DFT results

Crystal  Space group  System  Method  Remark  Result
As4N6O  Pnnm  -  r2SCAN+D4  without LO-TO splitting  highest phonon wavenumber at q = 0 (without LO–TO splitting) 1084 1/cm
W$_4$MoGe$_3$ (tungsten molybdenum germanide)  I4/mcm  -  LDA  -  theoretical band-gap energy 0.0 eV
MgAg$_2$SnTe$_4$ (magnesium silver tin telluride)  Ama2  -  HSE06  -  theoretical band-gap energy 0.8 eV
L12 TiPd3  Pm-3m  +1.2% biaxial strain in the (111) plane  r2SCAN  doubtful: the average over energy may be far from the value at the Fermi level itself, and can even change the other way  average DOS within approximately ±0.2 eV of the Fermi level 0.537 states/eV per atom; ⟨v$_F$⟩ 2.209 10⁵ m/s
Hf-Au compound HfAu$_2$  I4/mmm  at p = 9 GPa  PBEsol  -  theoretical band-gap energy 0.0 eV
Ti-Mn-Co compound Ti$_4$MnCo  Cmmm  -  PBEsol  -  Debye temperature from elastic constants 441.4 K
W-Cu compound WCu$_7$  Fm$\bar{3}$m  in the WRh$_7$ lattice  mBEEF  doubtful  total magnetic moment per atom 0.3 μB/atom
Rh3Ni3Ru2Al8  P4/mmm  P4/mmm order with 83% unlike pairs  r2SCAN  -  V/N 13 A^3/atom
Cs$_3$H$_2$F  Immm  -  PBEsol  -  Im(ñ) at 193 nm 0.660
SrCaLa2CoTe2O12  R3  -  MACE-MPA-0 (machine-learned potential)  -  c$_{44}$ 45.62 GPa; ν$_{VRH}$ 0.303; longitudinal sound speed in the polycrystalline material 5.385 km/s; transverse sound velocity v$_t$ of the polycrystalline aggregate 2.861 km/s; Debye temperature from elastic constants 402.5 K
GdSc$_2$ZnN (gadolinium scandium zinc nitride)  P4/mmm  -  PBEsol  -  total magnetic moment per atom 1.5 μB/atom
Sc-Ag-Zn compound Sc$_2$AgZn  Pmma  -  OFR2  -  average DOS within approximately ±0.2 eV of the Fermi level 0.749 states/eV per atom